Calculated properties

KAuCdS2 (P2/c)
functional: GGA-PBEsol
formation energy per atom: -0.7 eV/atom

ordered Hf0.5Ti2.5WZn2 (No. 139)
functional: r²SCAN
formation energy per atom: -0.2 eV/atom